Simulation summary

Calculations on the initial uptake of tricarbonyl(trimethylenemethane)ruthenium with no inhibitor on Si(110), with one H on each top Si atom versus amorphous SiO2 with 4.1 OH per nm² (precursor at 10 Pa) with transition-state theory on r2SCAN+rVV10 (no better than guessing on published processes) (remark: this method missed its lab check on sticking probabilities; first steps on ideal surfaces, not a film's selectivity; one patch of a glass that a learned potential made; the reference surface relaxed to a lower form; the slab has a lower form; this approach missed its lab check on selectivity) yield a log10 of the uptake rate on H-terminated Si(110) over that on SiO2 at 150 °C of -12.4.